Simulation summary

Ti3NbN4 (P-3m1)
functional: DFT (r2SCAN)
spread of the superconducting gap over the Fermi surface in r2SCAN, with any correction for spin-orbit coupling: 54 %
London penetration depth without defects in r2SCAN, with any correction for spin-orbit coupling: 62 nm
coherence length without defects in r2SCAN, with any correction for spin-orbit coupling: 100 nm
product of λ and the phonons' mean square energy in r2SCAN, with any correction for spin-orbit coupling: 955 meV²
logarithmic mean energy of the phonons that couple in r2SCAN, with any correction for spin-orbit coupling: 34.1 meV